DFT results

Calculations on intermetallic RuNi4Pd (space group P4/mmm) with PET-OMat-S (machine-learned potential) yield a shear modulus (Hill average) of 91.08 GPa, a Young's modulus (Hill average) of 237.8 GPa, an elastic constant C11 of 343.2 GPa, an elastic constant C12 of 123.2 GPa, an elastic constant C13 of 163.2 GPa and an elastic constant C33 of 253.9 GPa.

Calculations on Ga6InPN3Sb3 (space group Cm) with PET-OMat-S (machine-learned potential) yield a shear modulus (Hill average) of 29.62 GPa, a Young's modulus (Hill average) of 77.77 GPa, a highest zone-centre vibration of the computed cell of 518.4 cm⁻¹, a Poisson's ratio (Hill average) of 0.313, a longitudinal speed of sound in a polycrystal of 4.311 km/s and a transverse speed of sound in a polycrystal of 2.250 km/s.

With DFT-PBEsol, we obtain for BeHg4Te5 (space group Cm) a shear modulus (Hill average) of 16.74 GPa, a Young's modulus (Hill average) of 44.60 GPa, a Poisson's ratio (Hill average) of 0.332, a longitudinal speed of sound in a polycrystal of 2.955 km/s, a transverse speed of sound in a polycrystal of 1.481 km/s and an elastic Debye temperature of 156.5 K.

Calculations on intermetallic Rh3Cu4Ni (space group Cmmm) with SevenNet-l3i5 (machine-learned potential) yield a shear modulus (Hill average) of 47.58 GPa, a Young's modulus (Hill average) of 130.8 GPa, a highest zone-centre vibration of the computed cell of 241.3 cm⁻¹, an energy of mixing from Rh3Ni5 and Rh3Cu5 in the Cmmm structure of 2.538 meV/atom, a Poisson's ratio (Hill average) of 0.375 and a longitudinal speed of sound in a polycrystal of 4.850 km/s.